{"compound": "Zn₂CsHP₂O₈(010) surface", "space_group": "Cmce", "system": "a half layer of CsH termination above O, from the bulk band edges", "method": "r2SCAN meta-GGA", "E_vac − E_VBM [eV]": 5.80}
{"compound": "Ge3As2P", "space_group": "C2/m", "system": "(20-1) surface, ending in P over 2 As, from the bulk band edges", "method": "r2SCAN+rVV10", "E_vac − E_VBM [eV]": 4.81}
{"compound": "MnFe3O5", "space_group": "Cmcm", "system": "(001) surface, ending in O over Fe, from the bulk band edges", "method": "r2SCAN+U", "E_vac − E_VBM [eV]": 5.40}
{"compound": "MgAg₃F₆(010) surface", "space_group": "P2₁/c", "system": "a half layer of F termination above a half layer of F, Ag, F, AgMg, F, Ag, 2 F, 2 F and Ag, from the bulk band edges", "method": "HSE06 hybrid DFT", "E_vac − E_VBM [eV]": 7.81}
{"compound": "UH8C14O6", "space_group": "C2/m", "system": "(111) surface, ending in O over H, from the bulk band edges", "method": "HSE06 hybrid DFT", "E_vac − E_VBM [eV]": 6.95}
{"compound": "Na3HoCl6", "space_group": "P21/c", "system": "(001) surface, ending in NaCl over Cl, from the bulk band edges", "method": "r2SCAN+rVV10", "remark": "4f levels left out", "E_vac − E_VBM [eV]": 7.54}
{"compound": "ottemannite Sn₂S₃(001) surface", "system": "S termination above Sn, from the bulk band edges", "experimental value": "Sn2S3 (Pnma): ionisation energy = 4.66 eV (single crystal, 300 K, XPS)", "method": "r2SCAN+rVV10", "E_vac − E_VBM [eV]": 5.41}
{"compound": "C₃₀H₂₆Cu₃N₄O₁₀(11-1) surface", "space_group": "P-1", "system": "H (out of C₂H₂) termination above COH₃ (out of C₂O₃H₄), H, CO₂H (out of C₂O₃H₄), 2 C, O, CuH, H, C₂H (out of C₂H₂) and C₃NH, from the bulk band edges", "method": "HSE06 hybrid DFT", "E_vac − E_VBM [eV]": 5.22}
{"compound": "Mg₅CaAs₄(0001) surface", "space_group": "P-3m1", "system": "a half layer of Mg termination above As, from the bulk band edges", "method": "HSE06 hybrid DFT", "E_vac − E_VBM [eV]": 4.00}
{"compound": "VTi₂Sr₃O₉(110) surface", "space_group": "C2/m", "system": "a half layer of O termination above SrTiO, from the bulk band edges", "method": "r2SCAN+U", "E_vac − E_VBM [eV]": 5.46}
{"compound": "KSi₂P₃(110) surface", "space_group": "C2/c", "system": "2 P termination above 2 Si, from the bulk band edges", "method": "r2SCAN meta-GGA", "E_vac − E_VBM [eV]": 4.83}
{"compound": "HgZn3S4", "space_group": "Pmn21", "system": "(110) surface, ending in S over Zn and S, from the bulk band edges", "method": "r2SCAN meta-GGA", "E_vac − E_VBM [eV]": 6.10}